DFT results

fluorinated m-ZrO2(-111), F areal density 18.0 × 10¹⁴ cm⁻², reaction ZrBr2* + F* + HBr(g) → ZrBr3* + HF(g) at a top Zr atom (originally bonded to 6 F; already out on the surface, 6.4 Å from its lattice site), after surface restructuring, in a cell of 1.33 nm² by RPBE//r2SCAN+rVV10 (remark: not checked against measurements; the surface has many rebuilt forms, and lower ones may exist; the surface is metastable, as it has a lower form) => ΔE_rxn for the ligand-uptake step 0.35 eV
W at the Σ3 (112)[1-10] symmetric tilt grain boundary in fcc Cu, substituting for Cu, 6.39 solute atoms per nm² by PBEsol + Landauer transport (remark: the same calculation in r2SCAN missed its lab check on pure metals' clean boundaries; may not be converged) => segregation-induced change in GB specific resistance 0.877 fΩ m², RA 0.981 fΩ m², mean reflection coefficient for electrons 52.6 %, area-normalised Landauer conductance, G/A 0.5358 ×10¹⁵ S/m²
amorphous In-Zn oxide (In:Zn = 1:1), O atom (bonded to 2 In and 2 Zn; 3.31 Å from the defect) at an O vacancy holding one H (charge +1; as H on metal; the missing O was bonded to 1 In and 2 Zn; nearest metals Zn at 1.8 Å, In at 2.1 Å, Zn at 2.4 Å, Zn at 3.4 Å and Zn at 3.5 Å) by HSE06 on r2SCAN geometries (remark: such values missed their lab check; a learned potential made the glass; the structure isn't a minimum in HSE06) => ¹⁷O C_Q 1.96 MHz
bare Ir(111) surface, ordered monolayer of the alcohol C18H38O (R-OH → RO* + ½ H2, R = octadecyl), 5.24 × 10¹⁴ molecules/cm², 1 per cell by r2SCAN+rVV10 on rev-vdW-DF2 geometries (remark: not checked against measurements) => φ (uncoated substrate) 5.64 eV
H-covered Ru(10-10) at a coverage of 17.4 H atoms/nm², starting from the clean surface, reaction 1/2 H2(g) → H(surface), simulation cell with a 0.92 nm² cross-section parallel to the surface by rev-vdW-DF2//r2SCAN+rVV10 (remark: r2SCAN+rVV10 missed its lab check; r2SCAN+rVV10's magnetism here may be an artefact) => mean ΔE_rxn from zero up to this coverage -0.49 eV, mean ΔE_rxn from 13.1 nm⁻² up to this coverage -0.33 eV
wurtzite Al0.67Sc0.33N with Mg on 2.08% of the cation sites and Si on 2.08% of the cation sites, stress-free, one quasi-random Al30Sc16SiMgN48 cell by r2SCAN+rVV10 => crystallographic density 3.383 g/cm3, effective polar-mode frequency perpendicular to the c-axis 612 cm-1, effective frequency of polar phonons polarized along c 494 cm-1
AlN, Al-site Sc next to Al-site Li, charge +1, spin 3/2, about Cs symmetry, nucleus: Sc with 4 N at 2.03 to 2.08 Å, part of the defect, 3.02 Å from the atom with the most spin by HSE06 hybrid DFT => net unpaired spin inside the atomic Voronoi polyhedron -0.001 electrons, PAW-sphere p spin population of the atom 0.002 electrons
amorphous InGaZnO_x (In/Ga/Zn molar ratio 2/1/3), O atom (bonded to 2 In and 2 Zn; 3.47 Å from the defect) at an O vacancy (charge 0; the missing O was bonded to 2 In, 1 Ga and 1 Zn; nearest metals In at 1.7 Å, Zn at 1.9 Å, Ga at 2.1 Å, In at 2.7 Å and Zn at 3.7 Å) by r2SCAN meta-GGA (remark: such values missed their lab check; a learned potential made the glass) => ¹⁷O C_Q 1.84 MHz, ηQ 0.08
isolated Al2O3(-201) slab of 6 cation layers built from the θ phase (C2/m), hkl for a 11.8 × 2.9 × 5.6 Å cell, 2×1 in-plane cell, +2 H2O per face per 41 Å² by r2SCAN+rVV10 (remark: not checked against measurements) => interlayer spacing between cation layers 1 and 2 (numbered from the surface, averaged over both faces) 1.808 Å, interlayer spacing between cation layers 2 and 3 (numbered from the surface, averaged over both faces) 2.771 Å, interlayer spacing between cation layers 3 and 4 (numbered from the surface, averaged over both faces) 1.758 Å
amorphous In-Ga-Zn oxide (In:Ga:Zn = 1:3:6), Zn atom (bonded to 4 O; 3.84 Å from the defect) at an O vacancy holding two H (charge +2; as one H on metal and a hydroxyl; the missing O was bonded to 3 In and 1 Zn; nearest metals In at 2.2 Å, In at 2.4 Å, Zn at 2.5 Å, In at 3.1 Å and In at 3.2 Å) by LAK on r2SCAN geometries (remark: such values missed their lab check; a learned potential made the glass) => ⁶⁷Zn quadrupole coupling C_Q (eQV_zz/h) 20.8 MHz
hydroxylated (-111) surface of monoclinic HfO2 with 2.3 terminal OH/nm² and 2.3 bridging OH/nm², band of the rock of CH2 bonded to C and Si (mixed with the rock of CH2 bonded to two C; the lower in wavenumber of 2 such; one mode per cell) at the reacting site after the step O-H* + Si(nPr)Cl3 → O-Si(nPr)Cl2* + HCl, cell covering 1.3 square nanometres by r2SCAN+rVV10 (remark: not checked against measurements; the product may have lower forms) => integrated IR absorption intensity per cell, polarised along the surface normal 18 km/mol
amorphous In-Ga-Zn oxide (In:Ga:Zn = 1:1:2), Zn atom (bonded to 4 O; 2.86 Å from the defect) at an O vacancy holding one H (charge -1; as H on metal; the missing O was bonded to 1 In, 1 Ga and 2 Zn; nearest metals In at 1.6 Å, Ga at 1.6 Å, Zn at 2.5 Å, Ga at 2.9 Å and Zn at 2.9 Å) by r2SCAN meta-GGA (remark: such values missed their lab check; a learned potential made the glass; metals trap two of the electrons, and in HSE06 such forms are almost never as stable as charge +1) => ⁶⁷Zn quadrupole coupling C_Q (eQV_zz/h) -15.6 MHz, ηQ 0.31